H_i in LuPt2Si2 (P4/nmm) was studied in r2SCAN, where its E_bind (single H interstitial) equals -0.61 eV, its volume change on inserting one H atom equals 1.8 Å3 and its change in total cell magnetisation on addition of one hydrogen atom equals 0.00 μB.
H_i in YNi4Ga2 (P42/mnm) was studied in r2SCAN, where its E_bind (single H interstitial) equals 0.17 eV, its volume change on inserting one H atom equals 1.9 Å3 and its change in total cell magnetisation on addition of one hydrogen atom equals 0.00 μB.